Q: What does r²SCAN + spin-orbit coupling give for V2CrPtN in P4/mmm?
A: The MAE/V is -1.33 MJ/m³ and the magnetic anisotropy energy (MAE) is -0.17 meV per magnetic atom.

Q: What does r²SCAN + spin-orbit coupling give for Rh₂Pt₉Cu in No. 123?
A: The Rh orbital moment for magnetization along the c axis is -0.005 μB and the orbital magnetic moment of rhodium with spins along [110] is 0.017 μB.

Task: estimate the r²SCAN + spin-orbit coupling result for Ti₂MnIr₂CuGa₂ in No. 115.
Answer: Ti orbital moment for magnetization along the c axis -0.006 μB, Mn orbital moment for magnetization along the c axis 0.056 μB, Ga orbital moment for magnetization along the c axis 0.003 μB, orbital magnetic moment of titanium with spins along the b axis -0.024 μB, orbital magnetic moment of manganese with spins along the b axis 0.035 μB and orbital magnetic moment of gallium with spins along the b axis 0.000 μB

Task: estimate the r²SCAN with HSE06 band edges result for the C_O defect in two-layer pseudowollastonite (calcium metasilicate) in No. 15 (site 8f at 0.11 0.31 0.75) (remark: further charges may be stable).
Answer: (+4/+3) defect level above the top of the valence band 0.63 eV

Q: What does DFT (r2SCAN) give for a randomly substituted solid solution of Cr₀.₀₆₂Mg₀.₉₃₈O in No. 225?
A: The alloy mixing energy E_mix is 11.2 meV per atom, the interaction parameter Ω is 0.381 eV per shared site, the spin magnetisation per atom is 0.00 μ_B/atom and the (V − V_Vegard)/V_Vegard is 0.4 %.

Task: estimate the HSE06 + spin-orbit coupling result for conduction electrons in ZrCuSiAs in No. 129.
Answer: thermoelectric power (TEP) at 600 K with doping of 1e+20 per cubic centimetre -11 uV/K

Task: estimate the DFT (r2SCAN) result for Sr5Sn2Bi in I4/mcm.
Answer: Bi 6p electron count per atom (filled states) 4.9 and centroid of the occupied Bi 6p PDOS (E_VBM = 0) -2.02 eV

Q: What does r²SCAN+U give for K₂CoV₂O₇ in No. 113 (at 300 K)?
A: The κL is 1.2 W/(m·K), the lattice thermal conductivity κ_pure of isotopically pure material is 1.2 W/(m·K), the thermal diffusivity α (lattice only) is 0.63 mm²/s and the heat-capacity-weighted anharmonic linewidth-to-frequency ratio in percent is 4.6.

Task: estimate the r²SCAN+rVV10 with HSE06 band edges result for lead selenide (100) [Fm-3m] covered by copper gallium oxide (01-12) [R-3m] (remark: this method missed its lab check).
Answer: conduction band lineup (CuGaO₂ measured from PbSe) 1.71 eV

Task: estimate the r²SCAN + spin-orbit coupling result for conduction electrons in Sc₂Zr₈O₁₉ in No. 115.
Answer: thermoelectric power (TEP) at room temperature with doping of 1e+18 per cubic centimetre -463 uV/K, thermoelectric power (TEP) at room temperature with doping of 1e+19 per cubic centimetre -264 uV/K and thermoelectric power (TEP) at room temperature with doping of 1e+20 per cubic centimetre -78 uV/K

Task: estimate the r²SCAN+rVV10 result for the 197Au Mössbauer effect in AuInS₂ in No. 72.
Answer: Au quadrupole splitting -5.32 mm/s, zz component of the Au electric-field-gradient tensor in its principal axis system -50.1 ×10²¹ V/m² and gold electric field gradient (EFG) asymmetry parameter 0.05

Q: What does DFT (r2SCAN) give for Al₀.₇La₀.₃O₁.₅ on silicon (remark: a learned potential made the glass; this method failed its lab check)?
A: The dielectric layer mass density is 4.082 g cm⁻³ and the high-frequency dielectric constant of the insulator is 3.084.

Task: estimate the r²SCAN with HSE06 band edges result for the N_O defect in Hf₂ON₂ in No. 1 (site 1a at 0.22 0.74 0.21, in the growth that favours it most) (remark: further charges may be stable).
Answer: defect formation energy at the valence band maximum (q = -1) 1.96 eV

Q: What does DFT (r2SCAN) give for Rb₅IrO₆ in No. 12?
A: The spin wave stiffness parameter Dsw is 151 meV Å² and the A_exch is 0.53 pJ/m.

Task: estimate the DFT (r2SCAN) result for Ag₆MoF₁₂ in No. 148.
Answer: zz component of the Ag electric-field-gradient tensor in its principal axis system -5.55 ×10²¹ V/m², silver electric field gradient (EFG) asymmetry parameter 0.88, zz component of the Mo electric-field-gradient tensor in its principal axis system -9.69 ×10²¹ V/m², molybdenum electric field gradient (EFG) asymmetry parameter 0.00, Mo NQCC (absolute value) 5.15 MHz and position of the highest-frequency peak in the molybdenum NQR spectrum 1.55 MHz

Task: estimate the r²SCAN with HSE06 band edges result for the Mn_Zr defect in zirconium dioxide (ZrO₂) in No. 137 (in the growth that favours it most).
Answer: defect formation energy at the valence band maximum (q = +1) 0.02 eV, defect formation energy at the valence band maximum (q = 0) 1.39 eV, defect formation energy at the valence band maximum (q = -1) 4.02 eV and defect formation energy at the valence band maximum (q = -2) 7.03 eV

Task: estimate the DFT (r2SCAN) result for BaSr₇Ca₄ in No. 8.
Answer: N(EF) 0.57 per eV per atom and γ_band 16.2 mJ/(mol K²)

Task: estimate the DFT (r2SCAN) result for CsHgHF6 in Cm.
Answer: zz component of the Hg electric-field-gradient tensor in its principal axis system -19.2 ×10²¹ V/m² and mercury electric field gradient (EFG) asymmetry parameter 0.12

Q: What does DFT (r2SCAN) give for K₂AuPO₄ in No. 11 (at 300 K)?
A: The a-axis lattice thermal conductivity is 0.87 W/(m·K), the phonon thermal conductivity along b is 1.4 W/(m·K) and the lattice thermal conductivity along the c axis is 1.3 W/(m·K).

Q: What does r²SCAN + spin-orbit coupling give for Sc₅CrRu₆ in No. 71?
A: The MAE/V is 0.021 MJ/m³ and the magnetic anisotropy energy (MAE) is 0.024 meV per magnetic atom.

Q: What does hybrid DFT (HSE06) give for the N_S defect in AgCu₂SbS₄ in No. 121?
A: The (0/-1) defect level above the top of the valence band is 0.02 eV and the (0/-1) defect level below the bottom of the conduction band is 0.69 eV.

Q: What does r²SCAN with HSE06 band edges give for Bi on Mg's site in Bi2MgO4 in C2/m (remark: further charges may be stable)?
A: The classical barrier height Eb for radiationless electron capture at defect charge +3 is 0.09 eV.

Task: estimate the DFT (r2SCAN) result for Ir₆Al₂B in No. 225.
Answer: zz component of the Ir electric-field-gradient tensor in its principal axis system -14.1 ×10²¹ V/m², iridium electric field gradient (EFG) asymmetry parameter 0.00, Ir NQCC (absolute value) 279 MHz and position of the highest-frequency peak in the iridium NQR spectrum 140 MHz

Q: What does r²SCAN+rVV10 give for Hg₂SnCl₂ in No. 166?
A: The zz component of the Hg electric-field-gradient tensor in its principal axis system is -2.38 ×10²¹ V/m², the mercury electric field gradient (EFG) asymmetry parameter is 0.00, the Hg NQCC (absolute value) is 22.3 MHz and the position of the highest-frequency peak in the mercury NQR spectrum is 11.2 MHz.